First-principles data

CoNi<sub>2</sub>AuAl<sub>4</sub> (R-3m, #166) was studied in DFT (r2SCAN), where its mean Bader charge (Co) equals -2.00 e, its mean Bader charge (Ni) equals -1.50 e, its mean Bader charge (Au) equals -2.49 e and its mean Bader charge (Al) equals 1.87 e. NbWO<sub>5</sub> (C2/c, #15) was studied in r2SCAN+U, where its mean Bader charge (Nb) equals 2.92 e, its mean Bader charge (W) equals 2.95 e and its mean Bader charge (O) equals -1.17 e. BaBe(PO<sub>4</sub>)F (Cc, #9) was studied in DFT (r2SCAN), where its mean Bader charge (Ba) equals 1.73 e, its mean Bader charge (Be) equals 1.77 e, its mean Bader charge (P) equals 3.88 e, its mean Bader charge (O) equals -1.62 e and its mean Bader charge (F) equals -0.90 e. K3TlBi2Se6 (C2/m) was studied in r2SCAN+rVV10, where its mean Bader charge (K) equals 0.79 e, its mean Bader charge (Tl) equals 0.88 e, its mean Bader charge (Bi) equals 1.19 e and its mean Bader charge (Se) equals -0.94 e. Within DFT (r2SCAN), ScPtSi<sub>3</sub> (P2/m, #10) is found to have a mean Bader charge (Sc) of 1.63 e, a mean Bader charge (Pt) of -2.45 e and a mean Bader charge (Si) of 0.27 e. MgZn<sub>2</sub>WO<sub>6</sub> (R3, #146) was studied in DFT (r2SCAN), where its mean Bader charge (Mg) equals 1.77 e, its mean Bader charge (Zn) equals 1.36 e, its mean Bader charge (W) equals 3.16 e and its mean Bader charge (O) equals -1.28 e. Within r2SCAN+rVV10, KLiHgBr<sub>4</sub> (P2<sub>1</sub>/m, #11) is found to have a mean Bader charge (K) of 0.87 e, a mean Bader charge (Li) of 0.89 e, a mean Bader charge (Hg) of 0.71 e and a mean Bader charge (Br) of -0.62 e. Sr<sub>2</sub>AgAu<sub>4</sub>Sb<sub>3</sub> (P-4m2, #115) was studied in r2SCAN+rVV10, where its mean Bader charge (Sr) equals 1.46 e, its mean Bader charge (Ag) equals -0.03 e, its mean Bader charge (Au) equals -0.74 e and its mean Bader charge (Sb) equals 0.02 e.